hexagonal GaS by r2SCAN+SOC => SOC-induced valence-band spin splitting 0.00 meV, spin-splitting parameter α of the valence band 0.00 eV Å, energy separation of the spin-split conduction bands 0.00 meV, k-linear conduction-band spin-splitting coefficient 0.00 eV Å